First-principles data

According to r²SCAN, CaPtCd in Pnma, #62 (at the r2SCAN equilibrium geometry, lattice constants ordered b < a < c) has a ballistic conductance per area (across the (111) plane) of 0.438 ×10¹⁵ S/m².
According to r²SCAN, L12-ordered CuAu3 (remark: not checked against measurements) has a ballistic conductance per area (across the (001) plane) of 0.711 ×10¹⁵ S/m², a ballistic conductance per area (across the (110) plane) of 0.749 ×10¹⁵ S/m², a ballistic conductance per area (across the (111) plane) of 0.730 ×10¹⁵ S/m² and a ballistic conductance per area (mean over all planes) of 0.732 ×10¹⁵ S/m².
According to HSE06, Ca2Pd2Ge in Fdd2, #43 (r2SCAN-optimized geometry with lattice parameters c < a < b) has a ballistic conductance per area (across the (001) plane) of 0.0488 ×10¹⁵ S/m², a ballistic conductance per area (across the (100) plane) of 0.0819 ×10¹⁵ S/m², a ballistic conductance per area (across the (010) plane) of 0.0939 ×10¹⁵ S/m², a ballistic conductance per area (across the (110) plane) of 0.0886 ×10¹⁵ S/m², a ballistic conductance per area (across the (101) plane) of 0.0577 ×10¹⁵ S/m² and a ballistic conductance per area (across the (011) plane) of 0.0566 ×10¹⁵ S/m².
According to HSE06, Nb4CoSi in P4/mcc (r2SCAN structure) has a ballistic conductance per area (across the (001) plane) of 0.467 ×10¹⁵ S/m², a ballistic conductance per area (across the (100) plane) of 0.403 ×10¹⁵ S/m², a ballistic conductance per area (across the (110) plane) of 0.411 ×10¹⁵ S/m², a ballistic conductance per area (across the (101) plane) of 0.449 ×10¹⁵ S/m² and a ballistic conductance per area (across the (111) plane) of 0.443 ×10¹⁵ S/m².